the Bethe-Salpeter equation (on r2SCAN's bands) run on monoclinic Rb2Be2O3 (P21/c, monoclinic), gap: G0W0 finished: binding energy of the lowest singlet exciton by the Bethe-Salpeter equation = 1.096 eV, height of the first bright exciton above the lowest singlet = 26 meV, separation of the lowest singlet from the first that isn't dark = 26 meV, total oscillator strength of the first bright exciton = 0.17 per nm³, best-polarised oscillator strength of the first bright exciton = 0.5 per nm³, height of the lowest singlet exciton above the lowest triplet = 137.5 meV